[r²SCAN+SOC] Hf₃NbCN₃ (No. 47), on the lattice of Hf3ZrCN3: DOS within ~0.2 eV of EF = 0.304 states/eV per atom
[LDA] BaNiPF (No. 129), +1.6% biaxial strain in the (001) plane, other dimensions held: DOS within ~0.2 eV of EF = 0.415 states/eV per atom
[optPBE-vdW] W₂Mo₄RuAg (No. 47): DOS within ~0.2 eV of EF = 1.135 states/eV per atom
[PBEsol] Ti2NbV2Fe (C2/m), -3% biaxial strain in the (100) plane (remark: doubtful: the average over energy may be far from the value at the Fermi level itself, and can even change the other way): DOS within ~0.2 eV of EF = 0.849 states/eV per atom
[PBEsol] Zn4SSe2Te (Cmmm): DOS within ~0.2 eV of EF = 0.263 states/eV per atom, polycrystalline shear modulus in the Voigt-Reuss-Hill approximation = 33.00 GPa, Young's modulus (Voigt–Reuss–Hill average) = 87.04 GPa, Poisson's ratio (Voigt–Reuss–Hill average) = 0.319, polycrystalline longitudinal elastic wave velocity vl = 4.396 km/s, transverse acoustic velocity vT in polycrystalline form = 2.267 km/s
[BEEF-vdW] ordered Sr₀.₅Ca₀.₅CdSn (No. 156): DOS within ~0.2 eV of EF = 0.131 states/eV per atom
[rMS-RPBEl] VNbC2 (P-6m2): DOS within ~0.2 eV of EF = 0.582 states/eV per atom, mean carrier speed at the Fermi energy = 4.445 10⁵ m/s
[LDA] WRuNi₂ (No. 123): DOS within ~0.2 eV of EF = 0.689 states/eV per atom, relative energy vs. the I4̄m2 polymorph = 7.29 meV per atom
[PBEsol] MoPt₂ (No. 227) (remark: doubtful): DOS within ~0.2 eV of EF = 0.596 states/eV per atom
[HSE06] WGe (No. 198), -4.5% uniaxial strain along [111]: DOS within ~0.2 eV of EF = 0.472 states/eV per atom, strain energy = 34.55 meV per atom, uniaxial normal stress (compression negative) = -16.34 GPa
[HSE06] TaW₅ (No. 65): DOS within ~0.2 eV of EF = 0.261 states/eV per atom, polycrystalline shear modulus in the Voigt-Reuss-Hill approximation = 146.2 GPa, Young's modulus (Voigt–Reuss–Hill average) = 379.1 GPa, Poisson's ratio (Voigt–Reuss–Hill average) = 0.296, polycrystalline longitudinal elastic wave velocity vl = 5.168 km/s, transverse acoustic velocity vT in polycrystalline form = 2.781 km/s
[vdW-DF2] CaAg3Zn2 (Cmmm): DOS within ~0.2 eV of EF = 0.423 states/eV per atom